a (1 1 0)-oriented FeCo<sub>2</sub>Ni<sub>2</sub> surface (I4mm, no. 107) (film 3.5 angstroms in thickness) was studied in DFT-PBEsol, where its net moment equals 1.6 μB per atom.